DFT results

Calculations on Li5MgPd3GeSb2 [Imm2] with r2SCAN+rVV10 yield a compression modulus of 80 GPa.
With DFT (r2SCAN), we obtain for monoclinic calcium zirconium nitride Ca4ZrN3 [P21/m] a compression modulus of 60 GPa.
Calculations on TiNbS4 [P-3m1] with r2SCAN+rVV10 yield a compression modulus of 46 GPa.
Calculations on cubic lutetium gold antimonide Lu3Au3Sb4 [I-43d] with DFT (r2SCAN) yield a compression modulus of 90 GPa.
With DFT (r2SCAN), we obtain for Sc2GaAl5 [I4mm] a compression modulus of 89 GPa.
With DFT (r2SCAN), we obtain for cubic intermetallic Ca4Mg13Al12 [I-43m] a compression modulus of 50 GPa.
With r2SCAN+rVV10, we obtain for K2Sr6Cd7Ge39 [R3] a compression modulus of 55 GPa.
Calculations on tetragonal zirconium molybdenum germanide ZrMo4Ge3 [I4/mcm] with DFT (r2SCAN) yield a compression modulus of 195 GPa.
With DFT (r2SCAN), we obtain for Fe2CoRh [Pmma] a compression modulus of 202 GPa.
With r2SCAN+rVV10, we obtain for RhTe3 [P21/c] a compression modulus of 64 GPa.
Calculations on cubic Tl2GeCl6 [Fm-3m] with r2SCAN+rVV10 yield a compression modulus of 23 GPa.
With DFT (r2SCAN), we obtain for cubic intermetallic LiPr4Ga12 [Im-3m] a compression modulus of 65 GPa.
Calculations on Na3PO4 [I-42m] with DFT (r2SCAN) yield a compression modulus of 59 GPa.
Calculations on monoclinic tantalum iridium boride TaIr2B2 [Cc] with DFT (r2SCAN) yield a compression modulus of 319 GPa.
Calculations on triclinic (NO2)W2F13 [P-1] with r2SCAN+rVV10 yield a compression modulus of 17 GPa.
With r2SCAN+rVV10, we obtain for rhombohedral calcium tin telluride CaSn4Te5 [R-3m] a compression modulus of 46 GPa.